DFT results

O transport along the (10-12)/[1-210] symmetric tilt grain boundary in hexagonal close-packed Ti by r2SCAN (remark: this method missed its lab check; the host has moments that may be an artifact; not relaxed in its magnetic state) -> segregation energy, E_seg, with respect to the most stable bulk site in Ti (negative for attraction) -0.10 eV